Task: estimate the HSE06 result for the Si_Hf–S_O pair in monoclinic hafnia (charge -1, spin 1/2, on the O site with 4 Hf at a mean 2.20 Å, about C1 symmetry, nucleus: O with 3 Hf at 2.08 to 2.15 Å, 2.72 Å from the atom with the most spin) (remark: this charge is never the stable one).
Answer: isotropic ¹⁷O hyperfine constant A_iso -35.9 MHz, A_dip(¹⁷O) (A∥ = A_iso + 2A_dip) -3.20 MHz, ¹⁷O quadrupolar coupling constant C_Q 0.95 MHz, η_Q 0.27, Voronoi atomic spin population ρ 0.044 electrons and s-orbital spin population in the atom's PAW sphere 0.004 electrons

Task: estimate the harmonic transition-state theory on r2SCAN+rVV10//rev-vdW-DF2 result for AlCl3(ads) → AlCl2(ads) + Cl(ads) on Al-terminated Al3Ta(110), CH3-precovered at 8.6 nm⁻² (supercell area of 1.4 nm²) (remark: the same calculation in rev-vdW-DF2 missed its lab check on clean surfaces' barriers; the layer has a lower arrangement that the search missed; any barrier to entering the layer is left out; no saddle was found on the path; may be too fast, as any rise to the separated fragments isn't counted).
Answer: log10(reaction probability per collision from the gas) at 300 °C, site blocking by the layer ignored -10.6

Task: estimate the transition-state theory with Eckart tunneling on r2SCAN-D4//ωB97X-D3(BJ) result for the gas-phase protolysis RuOClF3 + HCl → RuOCl2F2 + HF (remark: the same calculation in ωB97M-V missed its lab check on rates).
Answer: log10 of the high-pressure-limit rate constant (cm³ molecule⁻¹ s⁻¹) at 100 °C -16.3, log10 of the high-pressure-limit rate constant (cm³ molecule⁻¹ s⁻¹) at 200 °C -15.7, log10 of the high-pressure-limit rate constant (cm³ molecule⁻¹ s⁻¹) at 300 °C -15.3 and log10 of the high-pressure-limit rate constant (cm³ molecule⁻¹ s⁻¹) at 400 °C -15.0

Task: estimate the CCSD(T)//ωB97X-D3(BJ) result for the gas-phase dissociative ionization e⁻ + ZrCl4(CO) → ZrCl3(CO) + Cl⁺ + 2 e⁻ (remark: not checked against measurements).
Answer: reaction threshold energy from thermochemistry at 0 K 17.51 eV

Q: What does RPBE//rev-vdW-DF2 give for Si2H6* → 2 SiH3* on I-precovered, Si-terminated Mo3Si(110) (5.9 I nm⁻²) (supercell area of 1.35 nm²) (remark: the layer rearranges into a higher form than its reference, and a lower one may exist)?
A: The E_a,app (from the gas-phase reactant) is 2.96 eV.

Task: estimate the rev-vdW-DF2 result for H absorbed interstitially just under the Al-terminated Al3Ti(110) surface (H in its lowest-energy position at 2.15–5 Å depth, 1.4 atoms nm⁻²).
Answer: H z-coordinate relative to the top atoms of the clean slab (positive towards vacuum) -3.81 Å, closest hydrogen–titanium contact distance 1.79 Å, closest hydrogen–aluminum contact distance 1.92 Å and net Bader charge of H -1.08 e

Q: What does PBEsol on HSE06 geometries give for the W_Al defect in w-aluminum nitride (charge -1, spin 2, about Cs symmetry, nucleus: Al with 4 N at 1.85 to 1.90 Å, 3.17 Å from the atom with the most spin, mean of 2 alike) (remark: sensitive to the k-mesh; the isotropic part lacks core polarization)?
A: The a_iso(²⁷Al) is 9.10 MHz and the ²⁷Al anisotropic hyperfine constant b (A∥ = a + 2b) is 0.56 MHz.

Task: estimate the one-shot HSE06 on r2SCAN+rVV10 orbitals and geometries result for a free-standing (101) film of 8 cation layers cut from polar orthorhombic (Pca21) ZrO2 (polar axis c, with 1 H2O taken up on each face per 37 Å² cell) (remark: not checked against measurements; it may have no barrier to the lower form; sensitive to the arrangement of H; only metastable; the k-mesh can miss a band edge).
Answer: electron affinity from the bulk CBM at the negative polar surface 2.93 eV